DFT results

r²SCAN run on rhombohedral Ca-Mn-Zn compound Ca2Mn2Zn15 (No. 166) finished: formation energy per atom = -0.19 eV/atom